r2SCAN+rVV10 run on α-cristobalite SiO2(101) with 4.9 single silanols per nm², reaction O-H* + O-AlMe2* → (O)2AlMe* + CH4 (later ligand exchange; following O-H* + AlMe3 → O-AlMe2* + CH4; the grafted Al is bonded to one O and one OH of the surface), 1.63 nm² cell finished: highest occupied orbital energy E_HOMO of the reacted slab (vacuum level at zero, any gaseous product desorbed) = -7.84 eV, E_LUMO − E_vac of the slab after reaction, with any gaseous byproduct removed = -1.48 eV, difference in surface-normal dipole per cell, reacted surface without any gaseous product minus the step's starting surface (positive towards the vacuum) = 0.24 e Å
r2SCAN+rVV10 run on I-terminated Si(100)-(2×1) (one I per dimer atom), etch step (*Si)2(*SiI)SiI + Cl2(g) → (*Si)2SiICl + *SiICl (Cl2 breaking the Si-Si dimer bond), in-plane cell area of 1.18 nm² (remark: includes the strain of a crowded layer; its k-points omit Γ, so the gap may be too wide) finished: HOMO level of the slab before the etch step (E_vac = 0) = -5.53 eV, lowest unoccupied level of the slab relative to the vacuum level before reaction = -4.13 eV
r2SCAN+rVV10 run on amorphous Si₃N₄ slab bearing 4.3 NH₂ and 4.3 NH per square nanometer of surface, etch step (*N)SiF3 + HF(g) + HF(g) → *NH + HF(g) + SiF4(g) (HF breaking the last Si-N back bond, with a second HF as the proton's relay; once the site has reacted with 2 HF), at the Si atom initially coordinated to three F at 1.57, 1.58 and 1.59 Å and one N at 1.68 Å, breaking the 1.68 Å bond, 1.16 nm² supercell (remark: one patch of a glass that a learned potential made; one site of one small amorphous model; the reference surface relaxed to a lower form; the surface is metastable, as it has a lower form) finished: HOMO level of the slab before the etch step (E_vac = 0) = -5.09 eV, lowest unoccupied level of the slab relative to the vacuum level before reaction = -0.94 eV
r2SCAN+rVV10 run on otherwise H-terminated Si(110), reaction GeCl3* + H* → GeCl2* + HCl(g) (elimination from an adsorbed fragment; the group's Cl leaves with the other site's H, and its Ge atom bonds to that site) at two bonded surface atoms (Ge-GeCl3 and Ge-H), simulation cell of area 1.25 nm² (remark: its k-points omit Γ, so the gap may be too wide) finished: E_HOMO (slab, vs. vacuum, before reaction) = -6.01 eV, slab LUMO energy relative to vacuum before the reaction step = -3.97 eV, highest occupied orbital energy E_HOMO of the reacted slab (vacuum level at zero, any gaseous product desorbed) = -5.78 eV, E_LUMO − E_vac of the slab after reaction, with any gaseous byproduct removed = -4.19 eV
r2SCAN+rVV10 run on clean Si(001)-2×1, strained by +3.0% in its plane, neutral C atom on Si's site, simulation cell of area 2.51 nm² (remark: a bare dimer is flat rather than buckled in some state; its k-points omit Γ, so the gap may be too wide; on this stretched face a flat dimer may be lower) finished: highest occupied level of the slab (with C in the sixth atomic layer, relative to vacuum) = -5.19 eV, lowest unoccupied level of the slab (with C in the sixth atomic layer, relative to vacuum) = -4.91 eV, highest occupied level of the slab (with C in the ninth atomic layer, relative to vacuum) = -5.19 eV, lowest unoccupied level of the slab (with C in the ninth atomic layer, relative to vacuum) = -4.91 eV